Calculated properties

r2SCAN meta-GGA run on AgCuO8Se2 (P-1, triclinic) finished: vibrational contribution to the free energy at 50 K = 69 meV/atom, vibrational contribution to the free energy at 100 K = 66 meV/atom, vibrational contribution to the free energy at 200 K = 55 meV/atom, vibrational contribution to the free energy at 298 K = 36 meV/atom, vibrational contribution to the free energy at 600 K = -58 meV/atom, vibrational contribution to the free energy at 1000 K = -236 meV/atom
r2SCAN meta-GGA run on magnesium iron aluminum silicide (Mg3FeAl9Si5) (P-62m, hexagonal) finished: vibrational contribution to the free energy at 50 K = 44 meV/atom, vibrational contribution to the free energy at 100 K = 42 meV/atom, vibrational contribution to the free energy at 200 K = 30 meV/atom, vibrational contribution to the free energy at 298 K = 9 meV/atom, vibrational contribution to the free energy at 600 K = -98 meV/atom, vibrational contribution to the free energy at 1000 K = -298 meV/atom
r2SCAN meta-GGA run on Sr5Ge2N6 (C2/c) finished: vibrational contribution to the free energy at 50 K = 53 meV/atom, vibrational contribution to the free energy at 100 K = 50 meV/atom, vibrational contribution to the free energy at 200 K = 36 meV/atom, vibrational contribution to the free energy at 298 K = 14 meV/atom, vibrational contribution to the free energy at 600 K = -94 meV/atom, vibrational contribution to the free energy at 1000 K = -293 meV/atom
r2SCAN+U run on AlCrF6 (R-3) finished: vibrational contribution to the free energy at 50 K = 67 meV/atom, vibrational contribution to the free energy at 100 K = 66 meV/atom, vibrational contribution to the free energy at 200 K = 59 meV/atom, vibrational contribution to the free energy at 298 K = 44 meV/atom, vibrational contribution to the free energy at 600 K = -37 meV/atom, vibrational contribution to the free energy at 1000 K = -200 meV/atom
r2SCAN meta-GGA run on lanthanum platinum oxide (La2Pt2O7) (Fd-3m, cubic) finished: vibrational contribution to the free energy at 50 K = 63 meV/atom, vibrational contribution to the free energy at 100 K = 61 meV/atom, vibrational contribution to the free energy at 200 K = 51 meV/atom, vibrational contribution to the free energy at 298 K = 33 meV/atom, vibrational contribution to the free energy at 600 K = -58 meV/atom, vibrational contribution to the free energy at 1000 K = -234 meV/atom
r2SCAN+U run on InGeWO6 (P42nm) finished: vibrational contribution to the free energy at 50 K = 73 meV/atom, vibrational contribution to the free energy at 100 K = 72 meV/atom, vibrational contribution to the free energy at 200 K = 64 meV/atom, vibrational contribution to the free energy at 298 K = 50 meV/atom, vibrational contribution to the free energy at 600 K = -28 meV/atom, vibrational contribution to the free energy at 1000 K = -187 meV/atom
r2SCAN+rVV10 run on ordered MgSnAs0.5P1.5 (C2, monoclinic) finished: vibrational contribution to the free energy at 50 K = 40 meV/atom, vibrational contribution to the free energy at 100 K = 37 meV/atom, vibrational contribution to the free energy at 200 K = 21 meV/atom, vibrational contribution to the free energy at 298 K = -5 meV/atom, vibrational contribution to the free energy at 600 K = -126 meV/atom, vibrational contribution to the free energy at 1000 K = -344 meV/atom
r2SCAN meta-GGA run on calcium copper oxide (CaCuO2) (Cmcm, orthorhombic) finished: vibrational contribution to the free energy at 50 K = 56 meV/atom, vibrational contribution to the free energy at 100 K = 55 meV/atom, vibrational contribution to the free energy at 200 K = 45 meV/atom, vibrational contribution to the free energy at 298 K = 27 meV/atom, vibrational contribution to the free energy at 600 K = -67 meV/atom, vibrational contribution to the free energy at 1000 K = -248 meV/atom
r2SCAN meta-GGA run on Li2O15P2U3 (I4_1/amd, tetragonal) finished: vibrational contribution to the free energy at 50 K = 77 meV/atom, vibrational contribution to the free energy at 100 K = 75 meV/atom, vibrational contribution to the free energy at 200 K = 64 meV/atom, vibrational contribution to the free energy at 298 K = 46 meV/atom, vibrational contribution to the free energy at 600 K = -43 meV/atom, vibrational contribution to the free energy at 1000 K = -215 meV/atom
r2SCAN+rVV10 run on AsAuSe (Pca2_1, orthorhombic) finished: vibrational contribution to the free energy at 50 K = 26 meV/atom, vibrational contribution to the free energy at 100 K = 20 meV/atom, vibrational contribution to the free energy at 200 K = -4 meV/atom, vibrational contribution to the free energy at 298 K = -38 meV/atom, vibrational contribution to the free energy at 600 K = -189 meV/atom, vibrational contribution to the free energy at 1000 K = -448 meV/atom
r2SCAN+U+rVV10 run on cobalt tetrachloroaluminate (C2/c, monoclinic) finished: vibrational contribution to the free energy at 50 K = 39 meV/atom, vibrational contribution to the free energy at 100 K = 34 meV/atom, vibrational contribution to the free energy at 200 K = 15 meV/atom, vibrational contribution to the free energy at 298 K = -14 meV/atom, vibrational contribution to the free energy at 600 K = -144 meV/atom, vibrational contribution to the free energy at 1000 K = -374 meV/atom
r2SCAN+rVV10 run on OsOCl2 (Immm) finished: vibrational contribution to the free energy at 50 K = 54 meV/atom, vibrational contribution to the free energy at 100 K = 52 meV/atom, vibrational contribution to the free energy at 200 K = 39 meV/atom, vibrational contribution to the free energy at 298 K = 18 meV/atom, vibrational contribution to the free energy at 600 K = -87 meV/atom, vibrational contribution to the free energy at 1000 K = -281 meV/atom